DFT results

Y3TaO7 (C2221), +1% uniaxial strain along [010] | CHGNet 0.3.0 (machine-learned potential) | strain energy per atom: 0.766 meV/atom | uniaxial stress σ (positive in tension): 1.802 GPa
ordered Ga0.5Al0.5Bi (P3m1), +3% biaxial strain in the (0001) plane | PET-OMAD-S (machine-learned potential) | strain energy per atom: 14.78 meV/atom | half-trace of the in-plane stress tensor (compression negative): 2.343 GPa